Formula	Symmetry	Method	Remark	Formation energy [eV/atom]
MoO₆SiSn₂	#146	vdW-DF-cx	doubtful: it includes the strain energy of another functional's geometry	-1.8
Cd₃Te₇Zn₄	#160	SevenNet-l3i5 (machine-learned potential)	-	-0.5